## amorphous InGaZnO4 generated with a cooling rate of 3 K/ps, O atom (bonded to 1 In, 1 Ga and 1 Zn; to 1 In, 2 Ga and 1 Zn without the defect; 2.71 Å from the defect) at interstitial H (charge -1; as a hydroxyl; nearest metals Ga at 2.4 Å, Ga at 2.5 Å, Zn at 2.5 Å, Ga at 2.6 Å and In at 2.7 Å)
DFT (r2SCAN) results
remark: such values missed their lab check; a learned potential made the glass; metals trap two of the electrons, and in HSE06 such forms are almost never as stable as charge +1; includes a lasting rearrangement of the glass
¹⁷O C_Q: 4.61 MHz
asymmetry ηQ of the quadrupole coupling tensor: 0.38